compound	space group	case	method	remark	result
InGaZnO4 in the amorphous phase	-	O atom (neighbours Ga at 1.86 Å (which has 4 O), Ga at 2.04 Å (5 O), In at 2.15 Å (6 O)), quenched sample no. 3, free of defects, convolved with a 1 eV broadening function, energies calibrated on the observed peak of ZnO	LAK with a full core hole on r2SCAN geometries	not checked against measurements; a learned potential made the glass	O K-edge absorption cross section at the 1st of 2 peaks 0.94 Mb; oxygen K-edge photoabsorption cross section at peak 2 of 2 0.74 Mb
dissociation of adsorbed CNC(CH2)NC to adsorbed CH2CNC and CN on the Ru(0001) surface with CH preadsorbed at a coverage of 7.9 nm⁻²	-	surface cell area 1.02 nm²	optB88-vdW//rev-vdW-DF2	the same calculation in rev-vdW-DF2 missed its lab check on clean surfaces' barriers; the layer rearranges into a lower form than its reference; the layer has a lower arrangement that the search missed; counts from the reactant's rearranged layer	activation energy from the adsorbed reactant 1.21 eV; reverse barrier height, Eb,rev, from products at infinite separation on the surface 1.08 eV
tungsten (W)	-	helium hopping between interstitial positions, path: the lowest for long-range travel	r2SCAN	the same calculation in PBEsol missed its lab check	ΔP_min, lowest principal value of the transition-state elastic dipole tensor less the orientational average of the ground-state one (P > 0 for expansion) -1.4 eV; ΔP2 (ΔP1 ≤ ΔP2 ≤ ΔP3), principal values of the saddle-point elastic dipole minus the orientation-averaged ground-state dipole, positive = expansive 1.3 eV; largest eigenvalue of ΔPij = Pij(saddle) − ⟨Pij(ground state)⟩ averaged over orientations (positive for lattice expansion) 1.8 eV
monoclinic (P21/c) ZrO2 with Sr on 3.12% of the cation sites and compensating vacancies on 1.56% of the O sites	-	clamped to the polar phase's (001) plane at +1% biaxial strain, in its own lowest orientation, one quasi-random Zr31SrO63 cell	LDA	not checked against measurements	energy difference from the polar Pca2_1 film, E − E_film(Pca2_1) -29.0 meV per formula unit
(110) facet of IrAl, Al/Ir-terminated, with adsorbed CH3C	-	surface cell area 1.02 nm²	optB88-vdW//rev-vdW-DF2	not checked against measurements; lies above a mixture of thinner and denser layers in rev-vdW-DF2	ΔEf per adsorbate at 8.8 nm^-2 vs. CH4(g) and H2(g), mean 2.46 eV
gallium arsenide (GaAs)	-	arsenic self-interstitial (As_i), charge 0, spin 1/2, about Cs symmetry, nucleus: Ga with 4 As at 2.35 to 2.50 Å, 2.35 Å from the atom with the most spin	r2SCAN on HSE06 geometries	the isotropic part lacks core polarization; in a test radical the isotropic part was over 25% off the all-electron value	isotropic hf interaction constant a of ⁶⁹Ga -38.5 MHz; ⁶⁹Ga anisotropic hyperfine parameter b (A∥ = a + 2b) -1.97 MHz
Dy2O3	Ia-3	interstitial Mo, with the pure elements as reservoirs	HSE06	a lower state may be missing; a hybrid suits this metal reservoir poorly; the guest's 4f shell is frozen; not checked against measurements	defect formation energy E^f for a mid-gap Fermi level 3.22 eV; thermodynamically stable charge state at EF = E_VBM + Eg/2 3 e; E_f(q = +5, EF = E_VBM) -7.42 eV; E_f(q = +4, EF = E_VBM) -6.32 eV; E_f(q = +3, EF = E_VBM) -4.99 eV; E_f(q = +2, EF = E_VBM) -2.15 eV
amorphous In-Ga-Zn oxide (In:Ga:Zn = 2:1:3)	-	O atom (bonded to 1 In, 1 Ga and 2 Zn; 3.46 Å from the defect) at an O vacancy holding one H (charge +1; as H on metal; the missing O was bonded to 1 In, 1 Ga and 2 Zn; nearest metals Ga at 1.8 Å, Zn at 2.0 Å, Zn at 2.4 Å, In at 2.6 Å and Zn at 3.5 Å)	r2SCAN	such values missed their lab check; a learned potential made the glass	¹⁷O quadrupolar coupling constant C_Q 1.76 MHz; ηQ 0.22